DFT results

Formula	Case	Method	Remark	Result
Pca2_1 HfO2 (010) slab in vacuum (6 cation layers)	bulk P along [001], H2O surface density of 3 per 26 Å² on each of the two faces	LDA on r2SCAN+rVV10 geometries	the same calculation in r2SCAN+rVV10 missed its lab check; the bare film is only metastable	mean H2O uptake energy per molecule, relative to the adsorbate-free film (negative if downhill) -1.753 eV
Pca2_1 Hf0.5Zr0.5O2 (010) slab in vacuum (6 cation layers)	P ∥ c, alternating Hf/Zr planes, 1 HCl(ads)/27 Å² on each face	one-shot HSE06 on r2SCAN+rVV10 orbitals and geometries	not checked against measurements; the bare film is only metastable	mean HCl uptake energy per molecule, relative to the adsorbate-free film (negative if downhill) -1.885 eV